compound, case, theory, remark, result
amorphous SiO₂ with a surface OH density of 4.1 nm⁻², "N atom (in C4H12N, which has no bond to the surface; bonded to 2 H and 2 C; donating 2 H bonds to O) of reacted HNEt2 (turned into C4H12N (with H from the slab, with no bond to the surface)), adsorbed at a surface density of 0.69 × 10¹⁴ per cm²", HSE06 ΔSCF on r2SCAN+rVV10 geometries, "not checked against measurements; one small patch, and a learned potential made the glass; the surface is metastable, as it has a lower form; other products may be lower", core-level N 1s binding-energy shift (relative to N bonded to H and 2 C in gaseous HNEt2) 2.79 eV
β-Si3N4(0001) with 6.0 NH2 and 6.0 NH per nm², "N atom (in C4H12NSi; bonded to 2 C and Si) of the adsorbed product of the step N-H* + SiH2(NEt2)2 → N-SiH2(NEt2)* + HNEt2, coverage 0.67 per nm²", PBEsol ΔSCF on r2SCAN+rVV10 geometries, not checked against measurements; the product may have lower forms, core-level N 1s binding-energy shift (relative to N bonded to 2 C and Si in gaseous SiH2(NEt2)2) -1.04 eV